{"formula": "Li2Bi2O2SSe", "sg": "P4mm", "xc": "vdW-DF2", "remark": "without LO-TO splitting", "highest Γ-point phonon frequency [cm⁻¹]": 442}
{"formula": "Ti2As", "sg": "I4/mmm", "xc": "PET-OMat-S (machine-learned potential)", "remark": "without LO-TO splitting", "highest Γ-point phonon frequency [cm⁻¹]": 363}
{"formula": "Ir2Zn3", "sg": "R-3m", "xc": "PBEsol", "remark": "without LO-TO splitting", "highest Γ-point phonon frequency [cm⁻¹]": 224}
{"formula": "WMoGeSi3", "sg": "Cm", "xc": "PBEsol", "remark": "without LO-TO splitting", "highest Γ-point phonon frequency [cm⁻¹]": 420}
{"formula": "PbCl4", "sg": "C2/c", "case": "under an applied pressure of 3 GPa", "xc": "rev-vdW-DF2", "remark": "without LO-TO splitting", "highest Γ-point phonon frequency [cm⁻¹]": 318}
{"formula": "LiCu2AsS4", "sg": "I-42m", "xc": "SevenNet-0 (machine-learned potential)", "remark": "without LO-TO splitting", "highest Γ-point phonon frequency [cm⁻¹]": 322}
{"formula": "YCuS2", "sg": "P2/m", "xc": "r2SCAN", "remark": "without LO-TO splitting", "highest Γ-point phonon frequency [cm⁻¹]": 334}
{"formula": "Sc3Co6CdIn2", "sg": "C2/m", "xc": "r2SCAN", "remark": "without LO-TO splitting", "highest Γ-point phonon frequency [cm⁻¹]": 266}